Calculated properties

crystal  symmetry  system  method  remark  result
MgCl2(10-14) slab  -  ligand transfer Cl* + HI → I* + HCl, which hands I to a top Mg atom (originally bonded to 5 Cl), surface area of 1.56 nm² per cell  ωB97M-V//r2SCAN+rVV10  not checked against measurements  adsorption energy before reaction (negative if bound) -0.36 eV; reaction energy (from the separated reactants to the separated products) 0.09 eV; reaction energy (from the separated reactants to the adsorbed products, before desorption) 0.25 eV
pristine TiN (100) facet  -  C atom (in C2H6Ga; bonded to 3 H and Ga; one of 2 alike) of the adsorbed product of the step GaMe3 → GaMe2* + Me*, adsorbate coverage of 0.86 per nm²  r2SCAN ΔSCF on r2SCAN+rVV10 geometries  its lab check passed, but had no case like this; the program warned about the relaxation's electronic state; the product may have lower forms  core-level C 1s binding energy (from the Fermi level, calibrated to one measured line) 284.08 eV
reaction of SiF3–OSiH3 (model compound for SiO2) with H3PO4 and the H3O⁺ ion that cleaves the Si–O linkage in water  -  3 additional explicit water molecules, 1 M preassociated etchant, associative pathway  ωB97M-V/SMD//B3LYP-D4  this method missed its lab check  Gibbs energy of the reactant complex relative to the separated reactants (25 °C) 31.4 kJ/mol; Gibbs energy of the first transition state relative to the separated reactants (Si-O forms, 25 °C) 41.4 kJ/mol; Gibbs energy of the first intermediate relative to the separated reactants (adduct, 25 °C) 23.3 kJ/mol; Gibbs energy of the second transition state relative to the separated reactants (H transfer, 25 °C) 46.5 kJ/mol; Gibbs energy of the second intermediate relative to the separated reactants (adduct, 25 °C) 44.3 kJ/mol; Gibbs energy of the product complex relative to the separated reactants (25 °C) 34.2 kJ/mol
O vacancy near the interface of nitrided SiO2 on 4H-SiC(11-20)  -  distance to interface 1 = 4.6 Å, in a-SiO2, Si coordination number 2  HSE06 hybrid DFT  one site in one model; one charge is only metastable; this method missed its lab check  transition level above valence band of 4H-SiC (+2/0) -0.01 eV; transition level below conduction band of 4H-SiC (+2/0) 3.15 eV; transition level above valence band of amorphous SiO2 (+2/0) 2.55 eV; transition level below conduction band of amorphous SiO2 (+2/0) 4.93 eV; transition level above valence band of 4H-SiC (+1/0) -1.23 eV; transition level below conduction band of 4H-SiC (+1/0) 4.36 eV
two-step (AB) thermal ALD of Ni on single-crystal Ni(111), A = Ni(CO)4, B = O3  -  doses: 10 Pa for 2 s then 100 Pa for 10 s, with 5 s purges  a mean-field microkinetic model on rev-vdW-DF2 (worse than guessing on published processes)  this model missed its lab check; the growth of metal is probably false, as such processes give oxides; may miss an oxide, with no Hubbard U; the model has no sink for the precursor's carbon, so any that stays limits growth; saturation is unsure, as dense layers rebuild the surface; unlimited, CVD-like growth from an endless supply of gas, with solid C favoured  net Ni growth per cycle (300 °C) 120000 atoms/nm²; net Ni growth per cycle (400 °C) 160000 atoms/nm²
bixbyite In2O3  Ia-3  aluminum-zirconium pair (Al_{In}–Zr_{In}), charge state +1, on the In site with 6 O neighbors at 2.18 Å and the In site with 6 O neighbors at 2.13–2.23 Å  r2SCAN meta-GGA  such values missed their lab check  initial-state O 1s binding-energy shift from the perfect crystal (one atom 0.8 Å from the defect's centre) 0.25 eV; initial-state O 1s binding-energy shift from the perfect crystal (one atom 2.4 Å from the defect's centre) 0.09 eV; initial-state O 1s binding-energy shift from the perfect crystal (one atom 2.5 Å from the defect's centre, the lower in value of 2 sorts there) 0.41 eV; initial-state O 1s binding-energy shift from the perfect crystal (one atom 2.5 Å from the defect's centre, the higher in value of 2 sorts there) 0.53 eV; initial-state O 1s binding-energy shift from the perfect crystal (one atom 2.6 Å from the defect's centre) 0.06 eV; initial-state O 1s binding-energy shift from the perfect crystal (one atom 2.9 Å from the defect's centre) 0.12 eV
gaseous MoCl5(SH)  -  name: pentachloro(sulfanyl)molybdenum  binary-encounter-Bethe (BEB) theory on G0W0 levels//ωB97X-D3(BJ)  not checked against measurements  total electron-impact ionization cross section at 12 eV 0.798 Å²; total electron-impact ionization cross section at 15 eV 4.41 Å²; total electron-impact ionization cross section at 20 eV 11.2 Å²; total electron-impact ionization cross section at 30 eV 19.6 Å²; total electron-impact ionization cross section at 50 eV 25.9 Å²; total electron-impact ionization cross section at 70 eV 26.7 Å²
HNMe2 adsorbed on bare Si(111), with adatoms and rest atoms (2×2)  -  0.65 intact molecules per nm²  r2SCAN+rVV10  -  net Bader charge on the adsorbate 0.02 e; vacuum level shift on adsorption -1.34 eV
clean hexagonal La2O3(0001) surface after substitution of 5.8 O nm⁻² by 2 Cl each  -  surface area of 1.20 nm² per cell  r2SCAN+rVV10  a rebuilt layer, which a real surface needn't reach  mean Bader charge (added Cl bonded to 4 La, with at least one of those over 0.6 Å above it) -0.78 e; mean Cl-La bond length (added Cl bonded to 4 La, with at least one of those over 0.6 Å above it) 3.111 Å
H2O2-induced Ge–Si bond oxidation with F⁻ participation in aqueous medium for a cluster mimicking SiGe (GeH(OH)2-SiH3)  -  stepwise oxidation by 1 molar preassociated etchant with 3 added explicit waters  LC-ωPBE-D3(BJ)/SMD//B3LYP-D4  this method missed its lab check  Gibbs energy of the reactant complex relative to the separated reactants (25 °C) 14.6 kJ/mol; Gibbs energy of the first transition state relative to the separated reactants (Si-F forms, 25 °C) 65.8 kJ/mol; Gibbs energy of the first intermediate relative to the separated reactants (with the bond whole, 25 °C) 30.0 kJ/mol; Gibbs energy of the second intermediate relative to the separated reactants (with the bond broken and nothing in its place, 25 °C) 50.9 kJ/mol; Gibbs energy of the third intermediate relative to the separated reactants (with the bond broken and nothing in its place, 25 °C) 30.9 kJ/mol; Gibbs energy of the fourth intermediate relative to the separated reactants (with the bond broken and nothing in its place, 25 °C) 65.1 kJ/mol
4H-SiC  P63mc  germanium-titanium pair (Ge_{Si}–Ti_{Si}), hk configuration on Si sites, total magnetic moment 0 μ_B for q = 0 and 1 μ_B for q = -1  HSE06 hybrid DFT  the pair isn't bound at some charges  transition level above valence band (0/-1) 3.00 eV; transition level below conduction band (0/-1) 0.14 eV
monoclinic HfO2  -  indium-lithium pair (In_{Hf}–Li_{i}), charge +1, spin 1/2, about C1 symmetry, nucleus: O with 2 Hf at 2.07 to 2.11 Å, 1 In at 2.28 Å and 1 O at 2.33 Å, 2.33 Å from the atom with the most spin  PBEsol on HSE06 geometries  -  isotropic ¹⁷O hyperfine coupling a -28.0 MHz; axial ¹⁷O hyperfine coupling b (A∥ = a + 2b) -53.2 MHz; quadrupole coupling eQVzz/h of ¹⁷O -6.33 MHz; net spin on the atom (in its Voronoi cell) 0.344 electrons
the aqueous equilibrium [Ce(C6H4O2)2(H2O)4]⁻ ⇌ [Ce(C6H4O2)2(OH)(H2O)]²⁻ + 2 H2O + H⁺  -  ligand, in any protonation state: catecholate  LC-ωPBE-D3(BJ)/SMD//B3LYP-D4 with no outer waters and a literature proton hydration energy  the same calculation in ωB97M-V/SMD missed its lab check; the method's mean absolute error on like measurements is 4.1 log units  pKa at 25 °C 12.8
wurtzite ZnO  P63mc  interstitial N, charge +1, 2 unpaired electrons  r2SCAN meta-GGA  -  distance from N to O (the nearest O) 1.27 Å; distance from N to Zn (the 2 nearest Zn) 2.05 Å
the gas-phase silylation Sc(N(CH3)2)3 + SiH4 → Sc(N(CH3)2)2(SiH3) + HN(CH3)2  -  -  ωB97M-V//ωB97X-D3(BJ)  -  Eckart tunneling factor at the highest transition state (100 °C) 1; Eckart tunneling factor at the highest transition state (200 °C) 1; Eckart tunneling factor at the highest transition state (300 °C) 1; Eckart tunneling factor at the highest transition state (400 °C) 1
RuCl2(CO)3(ads) → RuCl(CO)3(ads) + Cl(ads) on Ru(0001) at a CH3 precoverage of 3.9 nm⁻²  -  in-plane cell area 1.02 nm²  rev-vdW-DF2  this method missed its lab check on clean surfaces' barriers  energy of the transition state relative to the gas-phase reactant -4.29 eV; energy of the transition state less that on the clean surface, both relative to the gas 0.51 eV
amorphous gallium zinc oxide with an atomic Ga:Zn ratio of 5:1  -  O atom (bonded to 3 Ga; 3.61 Å from the defect) at interstitial H (charge +1; as a hydroxyl; nearest metals Ga at 2.4 Å, Ga at 2.5 Å, Ga at 2.9 Å, Ga at 3.1 Å and Zn at 3.3 Å)  LAK on r2SCAN geometries  such values missed their lab check; a learned potential made the glass  quadrupole coupling C_Q of ¹⁷O 5.02 MHz
CoAl  Pm-3m  in shear on (123) along [11-1], other stresses relaxed  r2SCAN meta-GGA  run without spin, though a magnetic state lies lower at the highest stress  distance between the Co-Co neighbours that the load stretches most (at 17.5% shear strain) 3.085 Å; distance between the Co-Co neighbours that the load stretches most (at 21% shear strain) 3.155 Å; distance between the Co-Co neighbours that the load stretches most (at 24.5% shear strain) 3.230 Å; distance between the Co-Co neighbours that the load stretches most (at 26.2% shear strain) 3.270 Å; distance between the Co-Co neighbours that the load stretches most (at 28% shear strain) 3.312 Å
amorphous-phase Ti45Si30N25  -  melted and then quenched  r2SCAN on PBEsol geometries  a learned potential made the glass  rough share of the projected density of states at the Fermi level (on Ti) 88 %; rough share of the projected density of states at the Fermi level (on Si) 7 %; rough share of the projected density of states at the Fermi level (on N) 5 %
Hf(NMe2)4 adsorbed on AlN(10-10), with one OH on each top Al and one H on each top N  -  1.08 intact molecules per nm²  r2SCAN+rVV10  the surface is metastable, as it has a lower form; at best metastable, as a reacted form is lower in r2SCAN+rVV10  net Bader charge on the adsorbate 0.04 e; vacuum level shift on adsorption 0.27 eV
reaction Rh(MeCp)(chd)* → Rh(cyclo[CH2CHCHCHCHCH])(MeCp)* + H* on Rh(111) precovered with 7.6 CO per nm²  -  1.57 nm² cell, chd: 1,3-cyclohexadiene  optB88-vdW//rev-vdW-DF2  the same calculation in rev-vdW-DF2 missed its lab check on clean surfaces' barriers; the barrier may be too high, as the path starts above the reactants' lowest state  activation barrier from the adsorbed reactant 0.72 eV; energy of the transition state less that on the clean surface, both relative to the gas -0.79 eV
alpha-Al2O3  R-3c  yttrium-yttrium pair (Y_{Al}–Y_{Al}), charge +1, spin 1/2, about C1 symmetry, nucleus: Y with 9 O at 2.03 to 2.88 Å, part of the defect, 2.51 Å from the atom with the most spin  DD-PBE0 on HSE06 geometries  -  net spin on the atom (in its Voronoi cell) -0.005 electrons
RhSi  Pnma  Re impurity, rich limits from the elemental reference phases or the onset of spontaneous vacancy formation, neglecting secondary compound phases  optB86b-vdW on r2SCAN geometries  not checked against measurements  equilibrium activation energy of diffusion as an interstitial, from its most stable site (Rh-rich) 3.69 eV; equilibrium activation energy of diffusion as an interstitial, from its most stable site (Si-rich) 5.26 eV
tungstenite (WS2)  P63/mmc  molybdenum-hydrogen pair (Mo_{W}–H_{i}), 2H polytype, at the measured lattice, charge +1, atom: S with 2 W at 2.39 to 2.40 Å and 1 Mo at 2.40 Å, 2.4 Å from the defect  HSE06 ΔSCF on r2SCAN geometries  such values missed their lab check, which had only other elements  core-level S 2p binding-energy shift (relative to the perfect crystal) 0.46 eV